Calculated properties

revPBE run on Pd3Hg (Pm-3m) finished: near-Fermi-level density of states (DOS, window half-width ≈ 0.2 eV) = 0.971 states/eV per atom, Fermi velocity averaged over the Fermi surface = 3.528 10⁵ m/s
PBE run on NbFe (Cmmm) (remark: not the ground state) finished: near-Fermi-level density of states (DOS, window half-width ≈ 0.2 eV) = 0.785 states/eV per atom, Fermi velocity averaged over the Fermi surface = 4.945 10⁵ m/s, DOS spin polarization near E_F = 5.87 %, maximum atom-resolved spin moment = 1.837 μ_B
r2SCAN run on IrWO5 (Amm2), ε_biax = +1.6% in the (001) plane finished: near-Fermi-level density of states (DOS, window half-width ≈ 0.2 eV) = 0.263 states/eV per atom, elastic strain energy = 11.84 meV per atom, average in-plane stress (σ_xx + σ_yy)/2 (tensile > 0) = 9.053 GPa
AM05 run on Fe3Co4Pt (Cmmm), under uniaxial strain of +2.4% in the [001] direction finished: near-Fermi-level density of states (DOS, window half-width ≈ 0.2 eV) = 0.702 states/eV per atom, DOS spin polarization near E_F = -54.86 %, maximum atom-resolved spin moment = 2.754 μ_B
MS2 run on NaCl-type HfC finished: near-Fermi-level density of states (DOS, window half-width ≈ 0.2 eV) = 0.131 states/eV per atom
PW91 run on ScTaIn2As2 (F222), +1.5% biaxial strain in the (001) plane finished: near-Fermi-level density of states (DOS, window half-width ≈ 0.2 eV) = 0.544 states/eV per atom, elastic strain energy = 4.699 meV per atom, average in-plane stress (σ_xx + σ_yy)/2 (tensile > 0) = 2.438 GPa
MS2 run on IrCuAl4 (P4/mmm) finished: near-Fermi-level density of states (DOS, window half-width ≈ 0.2 eV) = 0.409 states/eV per atom
PBEsol run on Mg2TlCd (F-43m) finished: near-Fermi-level density of states (DOS, window half-width ≈ 0.2 eV) = 0.472 states/eV per atom
PBEsol run on TaNb2C3 (P-3m1) finished: near-Fermi-level density of states (DOS, window half-width ≈ 0.2 eV) = 0.343 states/eV per atom
LDA run on Ir2Si (P63/mmc), at 20 GPa finished: near-Fermi-level density of states (DOS, window half-width ≈ 0.2 eV) = 0.442 states/eV per atom
PBE run on ZrN (P63/mmc) finished: near-Fermi-level density of states (DOS, window half-width ≈ 0.2 eV) = 0.273 states/eV per atom
PBE+D3(BJ) run on MoReTe4 (P-6m2), at a pressure of 3 GPa finished: near-Fermi-level density of states (DOS, window half-width ≈ 0.2 eV) = 0.579 states/eV per atom